DFT results

| Compound | Space group | Case | Method | Remark | Result |
|---|---|---|---|---|---|
| Ti8Ta4Co3Ni | I4/mmm | - | r2SCAN | - | near-Fermi-level density of states (DOS, window half-width ≈ 0.4 eV) 0.938 states/eV per atom; energy of mixing ΔE_mix (reference states: Ti2TaNi and Ti2TaCo, both in space group P4/mmm) -0.335 meV/atom |
| Sc3Rh7P4 | C2/m, monoclinic | neutral scandium-site vacancy (VSc) (14-fold site), calculated in a cell of 28 atoms | GAM | - | near-Fermi-level density of states (DOS, window half-width ≈ 0.4 eV) 0.543 states/eV per atom |
| MgPd2Zn | I4/mmm, tetragonal | neutral nitrogen interstitial (N_i), calculated in a cell of 32 atoms | LDA | - | near-Fermi-level density of states (DOS, window half-width ≈ 0.4 eV) 0.255 states/eV per atom |
| Nb2W2S7Te | P3m1, trigonal | - | MS0 | - | near-Fermi-level density of states (DOS, window half-width ≈ 0.4 eV) 0.428 states/eV per atom |
| Ti3MoRuCo | P4mm | - | rMS-RPBEl | - | near-Fermi-level density of states (DOS, window half-width ≈ 0.4 eV) 0.756 states/eV per atom |
| LaIrSiP | P4/nmm, tetragonal | neutral phosphorus-site vacancy (VP), calculated in a cell of 32 atoms | rSCAN | - | near-Fermi-level density of states (DOS, window half-width ≈ 0.4 eV) 0.346 states/eV per atom |
| Ca5Ag2Cd | Fmmm, orthorhombic | magnesium incorporated on the silver sublattice (MgAg), site fraction 1/8 | v2-sregTM | - | near-Fermi-level density of states (DOS, window half-width ≈ 0.4 eV) 0.744 states/eV per atom |
| TiCu2Al | Fm-3m | Si substituting for Al, 1 in 8 | mBEEF | - | near-Fermi-level density of states (DOS, window half-width ≈ 0.4 eV) 0.423 states/eV per atom |
| Ba5InAl5 | P-6m2, hexagonal | cadmium incorporated on the aluminum sublattice (CdAl) (4-fold site), site fraction 1/15 | rev-vdW-DF2 | doubtful: the cells may differ in a second way, such as a distortion that only some of them made, so their differences needn't come from the stated change | near-Fermi-level density of states (DOS, window half-width ≈ 0.4 eV) 0.643 states/eV per atom |
| Co3Ni2Cu5 | P3m1 | - | LDA | - | near-Fermi-level density of states (DOS, window half-width ≈ 0.4 eV) 0.762 states/eV per atom; DOS spin polarization near E_F -51.77 %; largest atomic spin magnetic moment 1.737 μB |
| V2MoCr | P4/mmm | - | r2SCAN+rVV10 | - | near-Fermi-level density of states (DOS, window half-width ≈ 0.4 eV) 0.883 states/eV per atom |
| Y2Cu3Zn4Al | P-4m2, tetragonal | silicon incorporated on the aluminum sublattice (SiAl), site fraction 1/4 | HSEsol | - | near-Fermi-level density of states (DOS, window half-width ≈ 0.4 eV) 0.420 states/eV per atom |
| Hf2TiSe4Te2 | - | neutral Te vacancy (next to 1 Hf and 2 Ti) in a sheet, 27-atom cell | r2SCAN | - | near-Fermi-level density of states (DOS, window half-width ≈ 0.4 eV) 0.389 states/eV per atom |
| LuScMn4C4 | F222 | - | HSE06 | - | near-Fermi-level density of states (DOS, window half-width ≈ 0.4 eV) 0.304 states/eV per atom |
| Nb5Ru | C2/m, monoclinic | - | optB88-vdW | - | near-Fermi-level density of states (DOS, window half-width ≈ 0.4 eV) 0.806 states/eV per atom |
| SrMg11Pt | C2/m, monoclinic | barium incorporated on the strontium sublattice (BaSr), site fraction 1/4 | vdW-DF-C09 | - | near-Fermi-level density of states (DOS, window half-width ≈ 0.4 eV) 0.489 states/eV per atom |
| Ti7VSi8 | Pmmm | As substituting for Si (next to 4 Si, 7 Ti and 1 V), 1 in 16 | AM05 | - | near-Fermi-level density of states (DOS, window half-width ≈ 0.4 eV) 0.671 states/eV per atom |
| HfRhP | P31m, trigonal | neutral antisite hafnium on the rhodium sublattice (HfRh), calculated in a cell of 27 atoms | HSE06 | - | near-Fermi-level density of states (DOS, window half-width ≈ 0.4 eV) 0.338 states/eV per atom |
| ZrAuCu4 | F-43m, cubic | neutral antisite gold on the copper sublattice (AuCu), calculated in a cell of 24 atoms | r2SCAN | - | near-Fermi-level density of states (DOS, window half-width ≈ 0.4 eV) 0.429 states/eV per atom |
| LaRhP | I41md, tetragonal | antimony incorporated on the phosphorus sublattice (SbP), site fraction 1/10 | PBEsol | - | near-Fermi-level density of states (DOS, window half-width ≈ 0.4 eV) 0.581 states/eV per atom |
| Ti4N | Cmmm, orthorhombic | - | r2SCAN+rVV10 | - | near-Fermi-level density of states (DOS, window half-width ≈ 0.4 eV) 0.745 states/eV per atom |
| Sn3Ge11 | R3m | - | r2SCAN+rVV10 | - | near-Fermi-level density of states (DOS, window half-width ≈ 0.4 eV) 0.045 states/eV per atom |
| Mg5AgZn2 | I4/mcm | Cd substituting for Zn, 25% Cd | WC | - | near-Fermi-level density of states (DOS, window half-width ≈ 0.4 eV) 0.326 states/eV per atom |
| alpha-MoB2 | P6/mmm | Al substituting for Mo, 1 in 8 | r2SCAN+SOC | - | near-Fermi-level density of states (DOS, window half-width ≈ 0.4 eV) 0.408 states/eV per atom |
| Zr3SiO | Cmcm, orthorhombic | lead incorporated on the zirconium sublattice (PbZr) (site 2 of 2), 16.7% Pb-doped | HISS | - | near-Fermi-level density of states (DOS, window half-width ≈ 0.4 eV) 0.378 states/eV per atom |
| HfPd5Al | P4/mmm, tetragonal | titanium incorporated on the hafnium sublattice (TiHf), 25% Ti-doped | HSE06 | - | near-Fermi-level density of states (DOS, window half-width ≈ 0.4 eV) 0.152 states/eV per atom |
| Sc4ZrN4 | I4/m, tetragonal | neutral zirconium-site vacancy (VZr), calculated in a cell of 36 atoms | HSE06 | - | near-Fermi-level density of states (DOS, window half-width ≈ 0.4 eV) 0.257 states/eV per atom |
| D022 TaPd3 | - | indium incorporated on the palladium sublattice (InPd) (site 1 of 2), site fraction 1/27 | HSE06 | - | near-Fermi-level density of states (DOS, window half-width ≈ 0.4 eV) 0.277 states/eV per atom |
| Ag2RhCl6 | R-3, rhombohedral | neutral rhodium-site vacancy (VRh), calculated in a cell of 36 atoms | r2SCAN+D3(BJ) | - | near-Fermi-level density of states (DOS, window half-width ≈ 0.4 eV) 0.637 states/eV per atom |
| ScCu4In | F-43m | - | PBEsol | doubtful | near-Fermi-level density of states (DOS, window half-width ≈ 0.4 eV) 0.222 states/eV per atom |
| Hf2Ta3Nb2C7 | R-3m, rhombohedral | silicon incorporated on the carbon sublattice (SiC) (next to 3 Nb and 3 Ta), 14.3% Si-doped | r2SCAN | - | near-Fermi-level density of states (DOS, window half-width ≈ 0.4 eV) 0.397 states/eV per atom |
| CrFeNi6 | P4/mmm | neutral Cr-on-Ni antisite (next to 4 Cr and 8 Ni), 32-atom cell | r2SCAN | doubtful | near-Fermi-level density of states (DOS, window half-width ≈ 0.4 eV) 0.791 states/eV per atom; DOS spin polarization near E_F 8.52 %; net spin magnetic moment per cell 35.31 μB; largest atomic spin magnetic moment 3.190 μB |